First-principles data

Compound, Functional, Remark, Work function Φ of the detached electrode [eV], Ideal work of separation with unrelaxed surfaces [J/m2]
Ga3Cr/a-HfSiO4 interface, DFT (r2SCAN), a learned potential made the glass, 4.31, 0.455
NiSb on amorphous ZrO2, DFT (r2SCAN), a learned potential made the glass, 4.53, 0.197
Ru3Lu on amorphous HfSiO4, DFT (r2SCAN), a learned potential made the glass, 2.97, 2.10
Cd3Mo/a-HfO2 interface, DFT (r2SCAN), a learned potential made the glass, 3.87, 0.763
FeTi on amorphous ZrO2, DFT (r2SCAN), a learned potential made the glass, 3.54, 3.74
Nb3W/a-HfO2 interface, DFT (r2SCAN), a learned potential made the glass, 3.81, 3.20
AlZr/a-HfO2 interface, DFT (r2SCAN), a learned potential made the glass, 3.67, 2.40
AlMg on amorphous HfO2, DFT (r2SCAN), a learned potential made the glass, 3.62, 2.12
Tc3Rh/a-ZrO2 interface, DFT (r2SCAN), a learned potential made the glass, 4.37, 2.37
SbY/a-Al2O3 interface, DFT (r2SCAN), a learned potential made the glass, 3.02, 1.57
AuZr/a-Al2O3 interface, DFT (r2SCAN), a learned potential made the glass, 3.66, 2.01
Ti3Pb/a-ZrO2 interface, DFT (r2SCAN), a learned potential made the glass, 3.58, 2.17
HfTa/a-Al2O3 interface, DFT (r2SCAN), a learned potential made the glass, 3.54, 3.71
NbPt on amorphous ZrO2, DFT (r2SCAN), a learned potential made the glass, 4.05, 3.19
Ni3Zr/a-Al2O3 interface, DFT (r2SCAN), a learned potential made the glass, 3.65, 2.11
Ti3Nb/a-Al2O3 interface, DFT (r2SCAN), a learned potential made the glass, 3.71, 3.62